Calculated properties

A (10-10)-oriented surface of hexagonal cesium manganese bromide [P63/mmc, no. 194] (film thickness 6.5 Å) was studied in HISS (remark: not the ground state), where its CBM depth below vacuum equals 1.5 eV. Within HSEsol, the (11-20) surface of RuCoPbO6 [P312] (5.0 Å film) (remark: doubtful: this k-mesh is coarse for a metal) is found to have a CBM depth below vacuum of 5.3 eV. A (010)-oriented surface of monoclinic CoLaC2 [Cc, no. 9] (film thickness 13.5 Å) was studied in WC, where its CBM depth below vacuum equals 2.9 eV. A (100)-oriented surface of tetragonal Hg4CdS2Se3 [I-4m2, no. 119] (film thickness 8.5 Å) was studied in TASK, where its CBM depth below vacuum equals 4.3 eV. Within LAK, the (100) surface of Ge [P43212] (11.9 Å film, hydrogen-capped) is found to have a CBM depth below vacuum of 3.5 eV. Within revTPSS, a sheet of monoclinic CoI3 [C2/m, no. 12] (2L) is found to have a CBM depth below vacuum of 4.6 eV. A (010)-oriented surface of monoclinic CaRbBrI2 [P21/m, no. 11] (film thickness 4.6 Å) was studied in HISS, where its CBM depth below vacuum equals 2.1 eV. Within HSE06, a (10-10)-oriented surface of trigonal potassium bismuth sulfide [P-3m1, no. 164] (film thickness 7.0 Å) is found to have a CBM depth below vacuum of 3.3 eV. Within HSEsol, a (100)-oriented surface of tetragonal GdRbTe4 [P4/nbm, no. 125] (film thickness 10.1 Å) is found to have a CBM depth below vacuum of 3.5 eV. Within r2SCAN+rVV10, a sheet of alpha-titanium trichloride [R-3, no. 148] (1 layer thick) is found to have a CBM depth below vacuum of 5.1 eV. A sheet of SnTeS4 [P2/m] (1 layer) was studied in LDA, where its CBM depth below vacuum equals 5.4 eV. A (010)-oriented surface of orthorhombic CuLaO3 [Ama2, no. 40] (film thickness 6.3 Å) was studied in HSE06, where its CBM depth below vacuum equals 3.6 eV.